formula & case & theory & remark & result \\
\hline
initially bare Mo(100), after adsorbing 7.6 Cl per nm² & 0.79 nm² cell & r²SCAN+rVV10 & from a provisional projection; r2SCAN+rVV10's magnetism here may be an artefact & mean ICOHP in the starting surface of the molybdenum–molybdenum back bonds that remain intact, surface Mo subsequently bonded to 1 added Cl -2.18 eV; mean ICOHP per intact Mo–Mo back bond in the modified surface, surface Mo carrying 1 added Cl -1.84 eV \\
single-layer MoS$_2$ with 1.4 adsorbed H atoms per nm² & 1.40 nm² cell & r²SCAN+rVV10 & from a provisional projection & mean ICOHP of the intact S–Mo back bonds before modification, for surface S bonded to 1 H of the added atoms -3.46 eV; bond-averaged ICOHP for intact back bonds from surface S with 1 added H to neighboring Mo, after modification -2.82 eV \\